Simulation summary

cubic PdPtZr$_{6}$ [Pm$\bar{3}$], neutral Pd on the Zr site, 32-atom cell by DFT (r2SCAN) → density of states within about 0.4 eV of the Fermi level 0.982 states/eV per atom
(110)-oriented tetragonal Zn$_{5}$Hf$_{4}$Ca surface [P4/mmm], 4.7 Å film by hybrid DFT (HSE06) → computed band gap 0.00 eV